r2SCAN run on Rb2KVO4 (space group P2_1/m, no. 11) finished: formation energy from the elements = -2.35 eV/atom
r2SCAN run on Li2Mn2Hg13O3 (space group C2/m, no. 12) finished: formation energy from the elements = -0.65 eV/atom
r2SCAN run on Ba5OTe4 (space group P4/nmm) finished: formation energy from the elements = -2.26 eV/atom
r2SCAN+rVV10 run on GdTe2O5Cl (space group Cmcm, no. 63) finished: formation energy from the elements = -1.74 eV/atom